{"compound": "amorphous mixed oxide of indium, gallium and zinc in the atomic proportions 3:2:1", "system": "O atom (bonded to 1 In and 2 Ga at 1.83 to 2.09 Å), undefected host, quenched structure no. 3", "method": "DFT (r2SCAN)", "remark": "such values missed their lab check; a learned potential made the glass", "nuclear quadrupole coupling constant C_Q of ¹⁷O [MHz]": 4.39, "electric field gradient asymmetry parameter": 0.54}